DFT results

* Ni3Tl2S4 (space group Fmmm, no. 69): r2SCAN shifted to the HSE06 gap zero-frequency electronic refractive index 3.06, optical dielectric constant 9.37, RI at 589 nm 3.89, birefringence in the long-wavelength limit 0.101, refractive-index anisotropy at 589 nm 0.305, direct absorption onset at α = 1 μm⁻¹ 1.95 eV
* C8H13NO6 (space group P21, no. 4): r2SCAN+rVV10 shifted to the HSE06 gap zero-frequency electronic refractive index 1.63, optical dielectric constant 2.65, RI at 589 nm 1.64, birefringence in the long-wavelength limit 0.060, refractive-index anisotropy at 589 nm 0.067, Vd 55
* Fe3Sb2O4Br4 (space group Cmce): r2SCAN+U+rVV10 shifted to the HSE06 gap zero-frequency electronic refractive index 2.06, optical dielectric constant 4.25, RI at 589 nm 2.15, birefringence in the long-wavelength limit 0.132, refractive-index anisotropy at 589 nm 0.177, Vd 15
* Al3CoO6 (space group R3, no. 146): r2SCAN+U shifted to the HSE06 gap zero-frequency electronic refractive index 1.93, optical dielectric constant 3.72, RI at 589 nm 1.97, birefringence in the long-wavelength limit 0.005, refractive-index anisotropy at 589 nm 0.006, Vd 31